An atomically thin sheet of MoSSe in P6_3mc (layer number N = 1) was studied in DFT (r2SCAN) (remark: doubtful), where its electron affinity equals 4.46 eV.
Within hybrid DFT (HSE06), an atomically thin sheet of BiSbSe3 in C2/m (N = 2 layers) is found to have an electron affinity of 4.81 eV.